[LDA] perovskite BaZrO3 with 1 Zn for Zr and 2 Ta for Zr in 8 formula units, lowest arrangement found, stress-free, space group P4/m, pseudocubic axes a ≤ b ≤ c (remark: the same calculation in r2SCAN+rVV10 missed its lab check): frequency of the soft mode polarized along a = 116 1/cm, ω_soft (E ∥ b) = 74 1/cm, frequency of the c-polarised soft phonon = 74 1/cm, soft-mode fraction of the ionic dielectric constant along a = 0.22, ratio of the soft-mode dielectric strength to the ionic permittivity along b = 0.20, soft-mode fraction of the ionic dielectric constant along c = 0.20
[PBEsol] Sr5Hf4O13 in the Ruddlesden-Popper structure, stress-free crystal, space group 36 (Cmc21), undistorted RP cell directions, a no longer than b (remark: the same calculation in r2SCAN+rVV10 missed its lab check): frequency of the soft mode polarized along a = 128 1/cm, ω_soft (E ∥ b) = 128 1/cm, frequency of the c-polarised soft phonon = 223 1/cm, soft-mode fraction of the ionic dielectric constant along a = 0.13, ratio of the soft-mode dielectric strength to the ionic permittivity along b = 0.13, soft-mode fraction of the ionic dielectric constant along c = 0.13
[r²SCAN+rVV10] TiO2/GeO2 superlattice (rutile phase, (101) stacking), alternating blocks of 2 and 2 cation layers, unstressed cell, P21/c, crystallographic axes of ideal rutile (remark: this method missed its lab check; undoped rutile TiO2 comes out much too soft): frequency of the soft mode polarized along a = 267 1/cm, ω_soft (E ∥ b) = 150 1/cm, frequency of the c-polarised soft phonon = 403 1/cm, soft-mode fraction of the ionic dielectric constant along a = 0.23, ratio of the soft-mode dielectric strength to the ionic permittivity along b = 0.19, soft-mode fraction of the ionic dielectric constant along c = 0.64
[PBEsol] rocksalt MgO with 1 Li_Mg and 1 F_O per 16 f.u., lowest-energy configuration found, zero stress, space group I4mm, pseudocubic axes with a ≤ b ≤ c (remark: the same calculation in r2SCAN+rVV10 missed its lab check): frequency of the soft mode polarized along a = 401 1/cm, ω_soft (E ∥ b) = 364 1/cm, frequency of the c-polarised soft phonon = 364 1/cm, soft-mode fraction of the ionic dielectric constant along a = 0.63, ratio of the soft-mode dielectric strength to the ionic permittivity along b = 0.11, soft-mode fraction of the ionic dielectric constant along c = 0.11
[LDA] (111) superlattice composed of the perovskites CaTiO3 and CaHfO3, alternating slabs of 1 and 1 cation planes, no applied stress, P21/c, pseudocubic basis (a ≤ b ≤ c) (remark: the same calculation in r2SCAN+rVV10 missed its lab check): frequency of the soft mode polarized along a = 151 1/cm, ω_soft (E ∥ b) = 188 1/cm, frequency of the c-polarised soft phonon = 188 1/cm, soft-mode fraction of the ionic dielectric constant along a = 0.31, ratio of the soft-mode dielectric strength to the ionic permittivity along b = 0.21, soft-mode fraction of the ionic dielectric constant along c = 0.21
[PBEsol] rutile TiO2 with 1 Sc for Ti and 1 P for Ti in 16 formula units, lowest arrangement found, stress-free, space group Cm, the ideal rutile cell's axes a ≤ b (remark: the same calculation in r2SCAN+rVV10 missed its lab check; functionals disagree on whether it's polar; the cell is polar, so this may be a frozen ferroelectric's response; undoped rutile TiO2 comes out much too soft): frequency of the soft mode polarized along a = 98 1/cm, ω_soft (E ∥ b) = 98 1/cm, frequency of the c-polarised soft phonon = 68 1/cm, soft-mode fraction of the ionic dielectric constant along a = 0.19, ratio of the soft-mode dielectric strength to the ionic permittivity along b = 0.19, soft-mode fraction of the ionic dielectric constant along c = 0.30
[LDA] KTaO3 perovskite, (111)-oriented film, biaxial strain +2%, space group Cm (No. 8), pc axes with a ≤ b ≤ c (remark: the same calculation in r2SCAN+rVV10 missed its lab check; functionals disagree on how polar it is; the cell is polar, so this may be a frozen ferroelectric's response; r2SCAN+rVV10 missed a lab check of how strain shifts anatase's soft mode; the soft mode is very sensitive to the pseudopotentials): frequency of the soft mode polarized along a = 34 1/cm, ω_soft (E ∥ b) = 34 1/cm, frequency of the c-polarised soft phonon = 34 1/cm, soft-mode fraction of the ionic dielectric constant along a = 0.31, ratio of the soft-mode dielectric strength to the ionic permittivity along b = 0.31, soft-mode fraction of the ionic dielectric constant along c = 0.86
[LDA] 8-formula-unit perovskite CaTiO3 supercell with 1 K for Ca and 1 Nb for Ti, one SQS realization, zero-stress geometry, s.g. P1, a ≤ b ≤ c in pseudocubic notation (remark: the same calculation in r2SCAN+rVV10 missed its lab check; the perovskite cell's tilts and polarity may come from its cation order; the cell is polar, so this may be a frozen ferroelectric's response): frequency of the soft mode polarized along a = 100 1/cm, ω_soft (E ∥ b) = 42 1/cm, frequency of the c-polarised soft phonon = 124 1/cm, soft-mode fraction of the ionic dielectric constant along a = 0.39, ratio of the soft-mode dielectric strength to the ionic permittivity along b = 0.77, soft-mode fraction of the ionic dielectric constant along c = 0.09
[LDA] perovskite-phase BaZrO3 with Na occupying 1 of the Ba sites and F occupying 1 of the O sites in 8 formula units, lowest-energy configuration found, zero stress, Amm2, pseudocubic axes a ≤ b ≤ c (remark: the same calculation in r2SCAN+rVV10 missed its lab check; its symmetry isn't settled): frequency of the soft mode polarized along a = 13 1/cm, ω_soft (E ∥ b) = 13 1/cm, frequency of the c-polarised soft phonon = 72 1/cm, soft-mode fraction of the ionic dielectric constant along a = 0.77, ratio of the soft-mode dielectric strength to the ionic permittivity along b = 0.77, soft-mode fraction of the ionic dielectric constant along c = 0.16
[r²SCAN+rVV10] perovskite-phase SrTiO3 with Ba occupying 4 of the Sr sites and Hf occupying 4 of the Ti sites in 8 formula units, stress-free SQS, single configuration, sp. gr. Cc, pseudocubic c ≥ b ≥ a (remark: this method missed its lab check; omits the quantum motion that keeps real SrTiO3 non-polar): frequency of the soft mode polarized along a = 79 1/cm, ω_soft (E ∥ b) = 169 1/cm, frequency of the c-polarised soft phonon = 169 1/cm, soft-mode fraction of the ionic dielectric constant along a = 0.18, ratio of the soft-mode dielectric strength to the ionic permittivity along b = 0.13, soft-mode fraction of the ionic dielectric constant along c = 0.13
[LDA] rutile TiO2 supercell (16 formula units) with 1 Sc and 1 V substituting for Ti atoms, stress-free Cm structure, most stable atomic arrangement found, ideal rutile cell setting (a ≤ b) (remark: the same calculation in r2SCAN+rVV10 missed its lab check; the cell is polar, so this may be a frozen ferroelectric's response; undoped rutile TiO2 comes out much too soft): frequency of the soft mode polarized along a = 70 1/cm, ω_soft (E ∥ b) = 70 1/cm, frequency of the c-polarised soft phonon = 93 1/cm, soft-mode fraction of the ionic dielectric constant along a = 0.17, ratio of the soft-mode dielectric strength to the ionic permittivity along b = 0.17, soft-mode fraction of the ionic dielectric constant along c = 0.17
[r²SCAN+rVV10] TiO2 in the anatase structure with 1 Ti vacancy accompanying 4 Ti-site V per 16 formula units, stress-free C2 structure, lowest-energy arrangement identified, parent anatase axes, a ≤ b (remark: this method missed its lab check; the cell is polar, so this may be a frozen ferroelectric's response): frequency of the soft mode polarized along a = 46 1/cm, ω_soft (E ∥ b) = 46 1/cm, frequency of the c-polarised soft phonon = 46 1/cm, soft-mode fraction of the ionic dielectric constant along a = 0.22, ratio of the soft-mode dielectric strength to the ionic permittivity along b = 0.22, soft-mode fraction of the ionic dielectric constant along c = 0.10